Calculated properties

MnCoNi (P3m1)
functional: MACE-MPA-0 (machine-learned potential)
lowest optical phonon frequency at Γ (imaginary shown as negative): 97.35 cm-1

MnSb4 (C2/m)
functional: PET-OMat-S (machine-learned potential)
lowest optical phonon frequency at Γ (imaginary shown as negative): 59.36 cm-1

TiNiGe₂ (Pmn2₁)
functional: DFT (PBE)
lowest optical phonon frequency at Γ (imaginary shown as negative): 47.89 cm-1

SnSi₂Ge₃ (Pmn2₁)
functional: PET-OMAD-S (machine-learned potential)
lowest optical phonon frequency at Γ (imaginary shown as negative): 38.44 cm-1

WMoSi₄ (Imma)
functional: DFT (PBEsol)
lowest optical phonon frequency at Γ (imaginary shown as negative): 161.9 cm-1

In₄TeSe₂S (Cm)
functional: PET-OMAD-S+D3(BJ) (machine-learned potential)
lowest optical phonon frequency at Γ (imaginary shown as negative): 35.37 cm-1

TiFeB2 (Pmn21)
functional: PET-OMat-S (machine-learned potential)
remark: not the ground state
lowest optical phonon frequency at Γ (imaginary shown as negative): 230.1 cm-1

In₅P₃As₂ (Cm)
functional: PET-MAD-S 1.6 (machine-learned potential)
lowest optical phonon frequency at Γ (imaginary shown as negative): 52.46 cm-1

CoCu (P6̄m2)
functional: DFT (PBEsol)
lowest optical phonon frequency at Γ (imaginary shown as negative): 122.4 cm-1

Ru₂PAs (Pmc2₁)
functional: DFT (PBE)
lowest optical phonon frequency at Γ (imaginary shown as negative): 94.65 cm-1

LaSbOSe₂ (P4/nmm)
functional: DFT (PBE)
lowest optical phonon frequency at Γ (imaginary shown as negative): -106.9 cm-1

β-InSe, atomically thin sheet, number of layers: 2
functional: PBE+D3(BJ)
lowest optical phonon frequency at Γ (imaginary shown as negative): 11.71 cm-1